First-principles data

formula & symmetry & case & method & result \\
\hline
Cd5S2Se3 & R3m & - & HSE & lowest optical phonon at the zone centre (negative if imaginary) 26.65 cm⁻¹ \\
magnesium zinc sulfide (Mg$_2$Zn$_5$S$_7$) & R3m & - & SOGGA & computed smallest direct gap 2.244 eV \\
indium bismuth chloride (InBiCl$_6$) & P312 & - & BEEF-vdW & elastic constant C33 16.86 GPa; elastic constant C44 1.86 GPa; Poisson's ratio (Hill average) 0.330 \\
ordered Mg$_{0.5}$Cd$_{0.5}$S$_{0.25}$Te$_{0.75}$ & Cm & pressure: 1 GPa & TM & computed smallest direct gap 1.507 eV \\